## RbLiMgO<sub>2</sub> (C2/m)
r²SCAN results
heat of formation: -2.10 eV per atom

## CeCuPN (P4/nmm)
r²SCAN results
heat of formation: -1.05 eV per atom

## La3PS2 (Immm), no spin
r²SCAN results
heat of formation: -2.28 eV per atom

## CePd3Se4 (Pm-3n)
r2SCAN+rVV10 results
heat of formation: -0.95 eV per atom

## PrInO3 (Pnma)
r2SCAN+rVV10 results
heat of formation: -2.81 eV per atom

## Ba8Bi16O47S (Cm)
r²SCAN results
heat of formation: -1.47 eV per atom

## Pd<sub>7</sub>SnSb<sub>2</sub> (I4/mmm)
r²SCAN results
heat of formation: -0.44 eV per atom

## Ti8ON4 (R-3m)
r²SCAN results
heat of formation: -1.71 eV per atom

## GaAsO2 (P63/mmc)
r²SCAN results
heat of formation: -1.37 eV per atom

## Zn<sub>4</sub>Ni<sub>5</sub>Te<sub>3</sub>O<sub>18</sub> (C2/c)
r2SCAN+U results
heat of formation: -1.39 eV per atom

## SrCuScTe<sub>3</sub> (Cmcm)
r²SCAN results
heat of formation: -1.30 eV per atom

## MnPd<sub>5</sub>Si (P4/mmm)
r2SCAN+rVV10 results
heat of formation: -0.53 eV per atom